DFT results

compound, symmetry, method, remark, result
FeIr2Zn, Fm-3m, DFT-r2SCAN, -, highest magnetic moment on any atom 3.37 μ_B; spontaneous magnetization 0.92 T; modulus of the electron spin polarization P(E_F) 51 %; energy by which FM order is favored over the best competing order 146 meV per magnetic atom
Ni3Fe2Te2O12, R3, DFT-r2SCAN, -, highest magnetic moment on any atom 3.90 μ_B; spontaneous magnetization 0.00 T; energy by which FM order is favored over the best competing order -73.4 meV per magnetic atom
Mn2TlSbTe, I4mm, DFT-r2SCAN, -, highest magnetic moment on any atom 4.17 μ_B; spontaneous magnetization 0.00 T; energy by which FM order is favored over the best competing order -335.6 meV per magnetic atom
CaReO3, R-3, DFT-r2SCAN, -, highest magnetic moment on any atom 1.43 μ_B; spontaneous magnetization 0.00 T; energy by which FM order is favored over the best competing order -88.1 meV per magnetic atom
orthorhombic perovskite NdVO3, -, r2SCAN+U, 4f moments left out, highest magnetic moment on any atom 1.48 μ_B; spontaneous magnetization 0.00 T; energy by which FM order is favored over the best competing order -16 meV per magnetic atom
VMnNi2Sb2, P21/m, r2SCAN+rVV10, the magnetic order is undecided, highest magnetic moment on any atom 3.93 μ_B; spontaneous magnetization 0.00 T; modulus of the electron spin polarization P(E_F) 0.0 %; energy by which FM order is favored over the best competing order -1 meV per magnetic atom
AuSnF6, P-1, DFT-r2SCAN, -, highest magnetic moment on any atom 0.62 μ_B; spontaneous magnetization 0.00 T; energy by which FM order is favored over the best competing order -4 meV per magnetic atom
CsMnPd3As2, Pnma, r2SCAN+rVV10, -, highest magnetic moment on any atom 3.99 μ_B; spontaneous magnetization 0.00 T; modulus of the electron spin polarization P(E_F) 0.0 %; energy by which FM order is favored over the best competing order -16 meV per magnetic atom
CdFeS2, I-42d, DFT-r2SCAN, -, highest magnetic moment on any atom 3.24 μ_B; spontaneous magnetization 0.00 T
NiPd2F6, P-31m, r2SCAN+U, -, highest magnetic moment on any atom 1.71 μ_B; spontaneous magnetization 0.21 T; energy by which FM order is favored over the best competing order -64 meV per magnetic atom
CsMgPdF5, Cmcm, r2SCAN+rVV10, -, highest magnetic moment on any atom 1.37 μ_B; spontaneous magnetization 0.00 T; energy by which FM order is favored over the best competing order -87 meV per magnetic atom
BaNi2Ge2O8, P-1, DFT-r2SCAN, the magnetic order is undecided, highest magnetic moment on any atom 0.86 μ_B; spontaneous magnetization 0.00 T; energy by which FM order is favored over the best competing order -1 meV per magnetic atom
MgTi2O4, I41/a, r2SCAN+U, -, highest magnetic moment on any atom 0.66 μ_B; spontaneous magnetization 0.00 T; energy by which FM order is favored over the best competing order -10 meV per magnetic atom
Sr8LaMn, P-3m1, DFT-r2SCAN, -, highest magnetic moment on any atom 3.37 μ_B; spontaneous magnetization 0.02 T; modulus of the electron spin polarization P(E_F) 27 %; energy by which FM order is favored over the best competing order -197 meV per magnetic atom
MoMnP, P21/m, DFT-r2SCAN, -, highest magnetic moment on any atom 3.46 μ_B; spontaneous magnetization 0.00 T; modulus of the electron spin polarization P(E_F) 0.0 %; energy by which FM order is favored over the best competing order -38 meV per magnetic atom
ZnFeF5, C2/c, r2SCAN+U+rVV10, -, highest magnetic moment on any atom 4.06 μ_B; spontaneous magnetization 0.00 T; energy by which FM order is favored over the best competing order -31 meV per magnetic atom